GeAs2Te4 (R-3m): calculated and measured properties

Density
- calculated, r2SCAN+rVV10: 6.32 g/cm³
- calculated, optB86b-vdW: 6.24 g/cm³
- calculated, rev-vdW-DF2: 6.255 g/cm³
- calculated, PBE: 5.98 g/cm³
- calculated, r2SCAN: 6.02 g/cm³
- calculated, HSE06+D3: 6.7 g/cm³
- calculated, vdW-DF3-opt2: 6.28 g/cm³
- calculated, r2SCAN+D4: 6.29 g/cm³
- lab: 6.26 g/cm³ (trigonal, X-ray density)

Lattice constant c
- calculated, rev-vdW-DF2: 39.6 Å
- calculated, r2SCAN+rVV10: 40.35 Å
- calculated, rVV10: 40.23 Å
- lab: 40.38 Å (trigonal)

Lattice constant a
- calculated, rev-vdW-DF2: 4.122 Å
- calculated, r2SCAN+rVV10: 4.085 Å
- calculated, rVV10: 4.197 Å
- lab: 4.083 Å (trigonal)